formula & space group & functional & remark & energy barrier for dissociating gaseous H$_2$S on the surface (r²SCAN) [eV] \\
\hline
Pd$_5$AlTe(001) surface & P4/mmm & DFT (r2SCAN) & on (001), with the saddle 0.17 eV below the gas & 0.00 \\